First-principles data

| formula | system | theory | d_avg(Fe–N) [Å] | smallest intermolecular H–H separation [Å] | shortest C···H contact between neighbouring molecules [Å] | smallest intermolecular C–C separation [Å] |
|---|---|---|---|---|---|---|
| solid Fe(tBu-dad)2 | molecular crystal, space group Pnma, 4 formula units per primitive cell | rev-vdW-DF2 | 1.877 | 2.22 | 2.83 | 3.73 |